Simulation summary

r2SCAN+rVV10 gives N/H anion-codoped Pca21 ZrO2, N on 1.56% and H on 1.56% of the anion sublattice (stress-free, Zr32O62NH cell, uniform polarization reversal with oxygen crossing the cation planes, through Pbcm) a volume per cation site (at the transition state) of 33.12 Å³ and a calculated band gap (at the transition state) of 4.0 eV.

r2SCAN+rVV10 gives wurtzite AlN alloyed with B and Lu at 16.7% and 16.7% of the cation sites, respectively (stress-free, one quasi-random Al32B8Lu8N48 cell, lowest unconstrained path found for polarization reversal in 48 formula units) a volume per cation site (at the transition state) of 22.03 Å³, a c/a ratio (at the transition state) of 1.536 and a calculated band gap (at the transition state) of 3.1 eV.

r2SCAN+rVV10 gives Hf0.25Zr0.75O2:Mg (Pca2₁, 3.12% cation-site substitution, 1.56% of O sites vacant for charge balance) (stress-free, one quasi-random Zr24Hf7MgO63 cell, uniform polarization reversal through the tetragonal structure) a volume per cation site (at the transition state) of 33.66 Å³ and a calculated band gap (at the transition state) of 4.4 eV.

r2SCAN+rVV10 predicts that wurtzite AlN alloyed with Mg and Zr at 16.7% and 16.7% of the cation sites, respectively ((0001) film at -3% biaxial strain, one quasi-random Al32Mg8Zr8N48 cell, lowest unconstrained path found for polarization reversal in 48 formula units) has a volume per cation site (at the transition state) of 22.40 Å³, a c/a ratio (at the transition state) of 1.662 and a calculated band gap (at the transition state) of 2.3 eV.

r2SCAN+rVV10 gives wurtzite AlN alloyed with Li and Hf at 2.08% and 4.17% of the cation sites, respectively (stress-free, one quasi-random Al45Hf2LiN48 cell, lowest unconstrained path found for polarization reversal in 48 formula units) a volume per cation site (at the transition state) of 21.55 Å³, a c/a ratio (at the transition state) of 1.615 and a calculated band gap (at the transition state) of 3.7 eV.

r2SCAN+rVV10 gives polar orthorhombic (Pca21) HfO2 with Al on 6.25% of the cation sites and W on 3.12% of the cation sites (stress-free, one quasi-random Hf29Al2WO64 cell, lowest unconstrained path found for polarization reversal in 32 formula units) a volume per cation site (at the transition state) of 33.14 Å³ and a calculated band gap (at the transition state) of 3.3 eV.

r2SCAN+rVV10 predicts that ZnO in the NaCl (B1) structure containing 8.33% lithium and 8.33% yttrium on the metal sites (stress-free, one quasi-random Zn40Li4Y4O48 cell) has a volume per cation site of 19.94 Å³.

r2SCAN+rVV10 predicts that polar orthorhombic (Pca21) Hf0.5Zr0.5O2 with Eu on 6.25% of the cation sites and compensating vacancies on 1.56% of the O sites (stress-free, one quasi-random Hf15Zr15Eu2O63 cell, uniform polarization reversal with the polar and spacer layers swapping roles) (remark: 4f levels left out) has a volume per cation site (at the transition state) of 33.97 Å³ and a calculated band gap (at the transition state) of 4.0 eV.

r2SCAN+rVV10 predicts that Ge- and Ce-codoped o-Hf0.5Zr0.5O2 (Pca2₁), Ge at 3.12% and Ce at 3.12% of the cation sublattice (stress-free, one quasi-random Hf15Zr15GeCeO64 cell) has a volume per cation site of 33.67 Å³ and a mean polar displacement of the anions from their fluorite sites of 0.265 Å.

r2SCAN+rVV10 gives tetragonal (P42/nmc) HfO2 with Ca on 3.12% of the cation sites, compensating vacancies on 1.56% of the O sites and uncompensated vacancies on 3.12% of the O sites (stress-free, one quasi-random Hf31CaO61 cell) (remark: the tetragonal cell is distorted, and is tetragonal only on average) a volume per cation site of 33.03 Å³.

r2SCAN+rVV10 predicts that wurtzite GaN alloyed with Mg and Si at 8.33% and 8.33% of the cation sites, respectively ((0001) film at -2% biaxial strain, one quasi-random Ga40Mg4Si4N48 cell, uniform polarization reversal through the layered hexagonal structure) has a volume per cation site (at the transition state) of 21.69 Å³, a c/a ratio (at the transition state) of 1.672 and a calculated band gap (at the transition state) of 2.4 eV.

r2SCAN+rVV10 predicts that Y- and Ta-codoped o-Hf0.5Zr0.5O2 (Pca2₁), Y at 6.25% and Ta at 6.25% of the cation sublattice ((001) film at +2% biaxial strain, one quasi-random Hf14Zr14Y2Ta2O64 cell, lowest unconstrained path found for polarization reversal in 32 formula units) has a volume per cation site (at the transition state) of 34.89 Å³ and a calculated band gap (at the transition state) of 4.3 eV.